Simulation summary

Compound	Symmetry	Case	Functional	Remark	Result
amorphous In-Ga-Zn oxide (In:Ga:Zn = 3:2:1)	-	In atom (bonded to 6 O; to 5 O without the defect; 2.60 Å from the defect) at interstitial H (charge +1; as a hydroxyl; nearest metals In at 2.6 Å, In at 2.7 Å, In at 2.7 Å, Ga at 2.8 Å and In at 3.0 Å)	r²SCAN	such values missed their lab check, which had only other elements; a learned potential made the glass	indium-115 quadrupolar coupling C_Q -262 MHz; EFG tensor asymmetry 0.27
clean (-111) surface of HfO2 in the monoclinic phase	-	band of the Hf-O stretch of O bonded to Hf and Mo (mixed with the Mo-O stretch of O bonded to three Hf and Mo; Hf-O stretch of O bonded to two Hf and Mo; one mode per cell) at the reacting site after the step MoO2Cl2 → MoO2Cl* + Cl*, A_cell = 1.3 nm²	GGA-PBEsol	not checked against measurements; the product may have lower forms	out-of-plane IR intensity per cell 25 km/mol
zinc-blende BN	-	Cr_B, charge -2, spin 5/2, about Td symmetry, nucleus: N with 4 B at 1.53 to 1.58 Å, 4.0 Å from the atom with the most spin, mean of 12 alike	DD-PBE0 on HSE06 geometries	-	¹⁴N isotropic hyperfine coupling constant 2.03 MHz; ¹⁴N anisotropic hyperfine constant b (A∥ = a + 2b) 0.15 MHz; quadrupolar coupling constant CQ for nitrogen-14 -0.63 MHz; atomic spin population (Voronoi partitioning) 0.010 electrons
AlNb3	Pm-3n	defect formed when N substituted on the Al site rearranges	PBEsol + defect scattering theory	not checked against measurements; the lattice has imaginary phonons in one or more functionals; may not be converged with the cell's size; a host atom left its site as it relaxed; probably only metastable against splitting into two defects	residual resistivity per atomic percent in the dilute limit 54.1 μΩ cm per at.%
atomic N adsorbate on the Ru(10-11) slab	-	N coverage 4.5 atoms/nm² (3 per cell), most weakly bound adatom at its most stable site, the rest staying adsorbed	rev-vdW-DF2	-	max. host atom displacement (combined effect of all N in the cell) 0.18 angstrom; total strain energy of the substrate in the simulation cell, arising from all its N atoms 0.52 eV
gaseous SiCpH	-	name: (cyclopentadienyl)hydridosilicon	G0W0@ωB97X-D3(BJ)//ωB97X-D3(BJ)	-	electron binding energy of occupied level 1, numbered downward from the highest with degenerate levels taken together 8.5 eV; electron binding energy of occupied level 2, numbered downward from the highest with degenerate levels taken together 9.2 eV; electron binding energy of occupied level 3, numbered downward from the highest with degenerate levels taken together 9.5 eV; electron binding energy of occupied level 4, numbered downward from the highest with degenerate levels taken together 12.7 eV; electron binding energy of occupied level 5, numbered downward from the highest with degenerate levels taken together 13.5 eV; electron binding energy of occupied level 6, numbered downward from the highest with degenerate levels taken together 14.0 eV
one N atom on a suspended h-BN monolayer with a V_B whose 3 rim atoms are O-substituted	-	-	r2SCAN+rVV10	barely checked against measurements; a lower state that displaces an atom of the sheet isn't counted	adsorption energy at the most favorable site (isolated-atom reference, positive if exothermic) 0.43 eV
hydroxylated anatase TiO2(001), with 4.7 terminal OH per nm²	-	reaction O-Ti(OMe)3* + H2O → O-Ti(OH)(OMe)2* + MeOH (co-reactant's ligand exchange; following O-H* + Ti(OMe)4 → O-Ti(OMe)3* + MeOH; the grafted Ti is bonded to one O and one OH of the surface), 1.28 nm² cell	ωB97M-V//r2SCAN+rVV10	r2SCAN+rVV10 missed its lab check on barriers; a higher saddle may lie on the way; the barrier may be largely the molecule's release from another site; the saddle covers only a later part of the step	activation energy with respect to the adsorbed reactant 0.92 eV; ETS relative to separated reactants 0.15 eV; effective energy barrier including the desorption step (largest climb from any state to any later state) 1.39 eV
reaction Co(iPr-amd)2(g) + 3/2 chd(g) → Co(s) + 21/2 C2H4(g) + 4 HCN(g)	-	chd: 1,3-cyclohexadiene, iPr-amd: N,N'-diisopropylacetamidinate	optB88-vdW//rev-vdW-DF2	this method missed its lab check, putting depositions too far uphill	reaction energy from total electronic energies 12.06 eV; reaction free energy at 200 °C with each gas at 1 bar 1.34 eV; reaction free energy at 300 °C with each gas at 1 bar -0.65 eV; reaction free energy at 400 °C with each gas at 1 bar -2.61 eV
reaction Ir(Me-amd)(CO)* → Ir(Me-amd)* + CO* on Si-terminated IrSi(011) (axes b < a < c) precovered with 15.3 Si per nm²	-	1.57 nm² cell, Me-amd: N,N'-dimethylacetamidinate	harmonic transition-state theory on RPBE//rev-vdW-DF2	the surface itself rearranges; the layer is metastable	log10 of the rate constant of the forward reaction in s⁻¹ at 200 °C 0.4; log10 of the rate constant of the forward reaction in s⁻¹ at 300 °C 2.7; log10 of the rate constant of the forward reaction in s⁻¹ at 400 °C 4.4
CNb	Fm-3m	oxygen trapped by the niobium vacancy	RPBE on rescaled r2SCAN geometries	not checked against measurements	log₁₀(N_vac/N_host) for a trapped O fraction of 0.5 at T = 100 °C -51.1; log₁₀(N_vac/N_host) for a trapped O fraction of 0.5 at T = 400 °C -28.4; log₁₀(N_vac/N_host) for a trapped O fraction of 0.5 at T = 800 °C -17.9
loss of one Br atom from adsorbed SiHBr2 to the surface, forming SiHBr* and Br*, on Si-terminated Mo5Si3(110)	-	-	rev-vdW-DF2	-	dTS(Si-Br), breaking bond 2.75 angstrom; rigid-slab imaginary frequency at the first-order saddle point, given as a positive number 92 cm⁻¹; net Bader charge of the adsorbate at the transition state -0.49 e; ZPE correction to the forward barrier -0.03 eV
the reaction SiBr* → Br* + Si* on Si-terminated ZrSi2(021) (axes c < a < b)	-	-	harmonic transition-state theory on r2SCAN+rVV10//rev-vdW-DF2	the same calculation in rev-vdW-DF2 missed its lab check on barriers	log10 of the rate constant of the forward reaction in s⁻¹ at 200 °C 5.7; log10 of the rate constant of the forward reaction in s⁻¹ at 300 °C 6.9; log10 of the rate constant of the forward reaction in s⁻¹ at 400 °C 7.7; log10 of the backward rate constant in site⁻¹ s⁻¹ at 300 °C and unit coverages 2.5
NiSi2(111)/TiN(111) coincidence interface with Si and N terminations respectively, C on a Si site	-	Γ = 1/0.88 atoms/nm², 7:12 interface supercell, twisted by 10.9°, TiN lattice strained -2.8% and -2.8%	r²SCAN	not checked against measurements; an idealized interface, with no sites tried inside the TiN; the solute relaxes over 1 Å off that site	segregation energy from its most stable form, off the lattice sites beside an empty Si site, in bulk NiSi2 (negative if bound) (most stable site) -1.42 eV
the gas-phase ligand exchange GaF3 + SiCl4 → GaClF2 + SiCl3F	-	-	transition-state theory with Eckart tunneling on ωB97M-V//ωB97X-D3(BJ)	not checked against measurements; overstated, as the saddle lies below the reactants	log10 k_HPL at 100 °C (k in cm³/molecule/s) -12.9; log10 k_HPL at 200 °C (k in cm³/molecule/s) -13.2; log10 k_HPL at 300 °C (k in cm³/molecule/s) -13.3; log10 k_HPL at 400 °C (k in cm³/molecule/s) -13.4
Si-O bond-breaking step in wet etching of SiO2 (modeled by the Si(OSiH3)F2-OSiH3 cluster) by liquid water	-	microsolvated by 4 additional waters, in pure water, associative channel	ωB97M-V/C-PCM//B3LYP-D4	this method missed its lab check	G_rel of the 3rd intermediate (adduct, T = 25 °C, zero at isolated reactants) 50.5 kJ/mol; Gibbs free energy of the fourth transition state (Si-O bond cleavage) relative to the separated reactants at 25 °C 49.3 kJ/mol; free energy of the product complex with respect to the isolated reactants at 25 °C 37.9 kJ/mol
a regular Si-O bond near the interface of Al2O3 on 4H-SiC(0001)	-	0.0 Å into the amorphous Al2O3 from interface 1, the Si face, (0001), of 4H-SiC against Al2O3, total charge 0, reaction: Si-O + H2 → Si-H + H-O	HSE06 + transition-state theory with a kT/h prefactor	one path at one site in one model; not checked against measurements	common logarithm of the forward rate coefficient in s⁻¹, with zero-point correction, at 125 °C -16.2; common logarithm of the forward rate coefficient in s⁻¹, with zero-point correction, at 400 °C -4.1; decadic logarithm of the ZPVE-corrected rate constant of the reverse reaction in s⁻¹ at 125 °C -0.2; decadic logarithm of the ZPVE-corrected rate constant of the reverse reaction in s⁻¹ at 400 °C 5.4
amorphous Ga-Zn mixed oxide with a molar Ga-to-Zn ratio of 5:1	-	O atom (bonded to 2 Ga and 1 Zn; 3.62 Å from the defect) at an O vacancy (charge +2; the missing O was bonded to 3 Ga; nearest metals Ga at 1.8 Å, Ga at 2.4 Å, Ga at 2.6 Å, Ga at 2.9 Å and Ga at 3.3 Å)	r²SCAN	not checked against measurements; a learned potential made the glass; includes a lasting rearrangement of the glass; without the cell's charged background, about 0.2 eV higher per unit of positive charge; with the core hole its sign may differ	initial-state oxygen 1s core-electron binding energy minus its mean value in the film without defects 0.13 eV; initial-state O 1s core-level binding energy shift relative to the same atom in the defect-free structure -0.01 eV
bare TiN(100)	-	C atom (in C2H6ClSi; bonded to 3 H and Si; one of 2 alike) of reacted SiMe2Cl2 (split into C2H6ClSi (on Ti) and Cl (on Ti)), coverage 0.86 per nm²	PBEsol ΔSCF on r2SCAN+rVV10 geometries	its lab check passed, but had no case like this; other products may be lower; the hole is probably overscreened in this small cell	binding energy of the C 1s photoemission line (zero at the Fermi level, calibrated using one measured line) 284.27 eV
CoSi2	Fm-3m	cleavage fracture on a (111) plane decorated with Cr_Co substitutional defects, C1 fluorite type, Cr density 2.05 nm⁻² (1/4 planar primitive cells), cell kept neutral, split between atomic planes 1.53 Å apart, Si as the outermost layer on each side	r²SCAN	not checked against measurements	relaxed ΔW_sep per Cr atom (bulk-to-surface E_seg, negative if embrittling) -0.76 eV; relative change in relaxed W_sep vs. the pure crystal -7.4 %; relaxed cleavage energy (sum over both faces) 3.11 J m⁻²
otherwise H-covered Si(110)	-	band of the rock of AsH2 bonded to Ge (mixed with the wag of AsH2 bonded to Ge; one mode per cell) at the reacting site after the step AsH3(g) → AsH2* + H* (at two bonded surface atoms (bare Ge and bare Ge)), 1.3 nm² cell	r2SCAN+rVV10	not checked against measurements; the product may have lower forms	out-of-plane IR intensity per cell 0.6 km/mol
the reaction Cu(Me-amd)* → Cu* + Me-amd* on Al-terminated θ-CuAl2(001) precovered with 6.2 C2H5 per nm²	-	1.46 nm² cell, Me-amd: N,N'-dimethylacetamidinate	rev-vdW-DF2	this method missed its lab check on clean surfaces' barriers; the layer has a lower arrangement that the search missed; the barrier may be far too high, as the path may not begin at the reactant's lowest pose; the saddle has no imaginary mode on a rigid slab; the surface itself rearranges; the clean surface was searched harder than the layer	transition-state destabilization relative to the clean surface, both energies referenced to the gas (positive = less stable) 2.01 eV
amorphous In-Zn oxide (In:Zn = 5:1)	-	In atom (bonded to 6 O; 3.06 Å from the defect) at interstitial H (charge -1; as H on metal; nearest metals In at 1.9 Å, In at 2.0 Å, In at 2.9 Å, In at 3.1 Å and In at 3.3 Å)	LAK on r2SCAN geometries	such values missed their lab check, which had only other elements; a learned potential made the glass; usually not the lowest form at this charge; includes a lasting rearrangement of the glass	indium-115 quadrupolar coupling C_Q 147 MHz
monoclinic HfO2(001) film with Ti3AlC(001) top and bottom electrodes	-	Al atom (bonded to 1 O at 1.86 Å and 6 Ti at 2.73 to 3.18 Å; 2.8 Å from the defect's centre; in the electrode's outer plane) at Si on Ti's site (in the electrode's outer plane) in a stack	LAK ΔSCF on r2SCAN geometries	atoms' shifts narrowly missed their lab check; one small model of the interface; atoms move off their sites; the stack's own moments are left out; the frozen core made Al's shifts 12% off in test molecules	Al 2p XPS peak shift on the binding-energy scale, measured from the mean position inside the defect-free electrode 0.95 eV
amorphous In-Ga mixed oxide with a molar In-to-Ga ratio of 3:1	-	O atom (bonded to 3 In and 1 Ga; 3.72 Å from the defect) at interstitial H (charge -1; as a hydroxyl; nearest metals Ga at 2.3 Å, In at 2.6 Å, In at 2.8 Å, Ga at 3.0 Å and In at 3.3 Å)	HSE06 on r2SCAN geometries	such values missed their lab check; a learned potential made the glass; the structure isn't a minimum in HSE06; it may ionize in a larger cell; metals trap two of the electrons, and in HSE06 such forms are almost never as stable as charge +1; includes a lasting rearrangement of the glass	¹⁷O quadrupolar coupling constant C_Q -4.38 MHz
Ga2O3	C2/m	β-gallia structure, lattice parameters b < c < a, monoclinic angle 104°, compressed in the [001] direction with transverse and shear stresses relaxed	RPBE	past the first instability in r2SCAN	true compressive stress at 12% compression 27.7 GPa; true compressive stress at 14% compression 33.7 GPa; true compressive stress at 16% compression 40.2 GPa; true compressive stress at 18% compression 47.9 GPa; true compressive stress at 20% compression 56.5 GPa; true compressive stress at 22% compression 65.8 GPa
α-Ge	-	Pt_Ge, at the measured lattice, charge +1, spin 1/2, about C3v symmetry, nucleus: Pt with 4 Ge at 2.41 Å, part of the defect and with the most spin	r2SCAN on HSE06 geometries	sensitive to the k-mesh	atomic spin population (Voronoi partitioning) 0.231 electrons
α-Al2O3(0001) (hydroxylated, bridging OH: 15.3 nm⁻²)	-	band of the O-H stretch of weakly hydrogen-bonded OH bonded to two Al (the lower in wavenumber of 2 such; one mode per cell) at the reacting site before the step O-SiMe3* + AlMe3 → O-AlMe2* + SiMe4 (earlier: SiMe3(NMe2) binds at O-H and loses NMe2 as HNMe2), A_cell = 1.4 nm²	rev-vdW-DF2	-	bond length averaged over the stretching bonds 0.968 angstrom
reaction Zr(C2H5)CpCl2* → ZrCpCl2* + C2H5* on Al-terminated D023-ZrAl3(110)	-	-	harmonic transition-state theory on optB88-vdW//rev-vdW-DF2	the same calculation in rev-vdW-DF2 missed its lab check on barriers; a bond is so stretched that an adsorbate may be little more than its pieces	log10 of the rate constant of the forward reaction in s⁻¹ at 200 °C 12.5; log10 of the rate constant of the forward reaction in s⁻¹ at 300 °C 12.5; log10 of the rate constant of the forward reaction in s⁻¹ at 400 °C 12.5
HF attack on an AlCl2(H2O)-NH2 cluster representing AlN with Al–N bond rupture in aqueous medium	-	3 added explicit waters, c(etchant) = 1 mol/L, via initial addition of the new group to the metal	PBE0-D3(BJ)/SMD//B3LYP-D4	this method missed its lab check; includes the metal's uptake of water; the metal may hold too few waters	Gibbs free energy of association of the separated reactants into the reactant complex at 25 °C -11.6 kJ/mol; first transition-state free energy referenced to the reactants at infinite separation (aluminum–fluorine bond formation, 25 °C) 39.5 kJ/mol; Gibbs energy with respect to the infinitely separated reactants of the intermediate with the bond intact and a new group other than water coordinated to the metal at 25 °C -34.3 kJ/mol; Gibbs free energy ΔG at 25 °C of the second transition state, in which the Al–N bond breaks and H is transferred, referenced to infinitely separated reactants 20.4 kJ/mol; free energy of the product complex with respect to the isolated reactants at 25 °C -44.4 kJ/mol
diffusive transport of chlorine along the Ir(111)/TiN(111) coincidence interface (TiN terminated by Ti)	-	coincidence-site match of 16:13 surface cells, θ = 13.9°, TiN strain 0.8%, 0.8%	GGA-PBEsol	the same calculation in r2SCAN missed its lab check; an idealized interface	excess energy of Cl on a substitutional site over the most favorable Cl configuration there 0.47 eV; substitutional chlorine–iridium vacancy pair energy relative to the most stable chlorine state there 0.00 eV; ΔE_int for Cl (interstitial or interstitialcy, relative to the most stable Cl state there) 1.99 eV
melt-quenched amorphous InGaZnO4 (quench rate 270 K/ps)	-	O atom (neighbours Ga at 1.85 Å (which has 4 O), In at 2.11 Å (5 O), In at 2.13 Å (5 O); 2.42 Å from the defect) at an O vacancy (charge +2; the missing O was bonded to 1 In, 1 Ga and 2 Zn; nearest metals Ga at 2.2 Å, In at 2.4 Å, Zn at 2.7 Å, Zn at 2.9 Å and Ga at 3.3 Å)	LAK with a full core hole on r2SCAN geometries	such values missed their lab check; a learned potential made the glass	O K-edge onset energy relative to that of the same atom in the defect-free cell 0.30 eV; change in oxygen K-edge X-ray absorption centroid energy from that of the same atom without the defect -0.58 eV